{"formula": "Ga2PAs", "sg": "R3m, #160", "case": "tin substituting for arsenic (site 2 of 2), site fraction 1/8", "xc": "TASK", "remark": "doubtful: the moment doesn't fit the electron count, so bands are partly filled on this k-mesh", "total magnetic moment per cell [μB]": 0.556, "largest atomic spin magnetic moment [μB]": 0.102}
{"formula": "Ga5NP3As", "sg": "Imm2, #44", "case": "(100) slab, 3.8 Å slab", "xc": "r2SCAN", "⟨dNN⟩ [Å]": 2.176, "extent of the slab's atomic coordinates along the surface normal [Å]": 6.126, "shortest interatomic distance d_min [Å]": 1.843}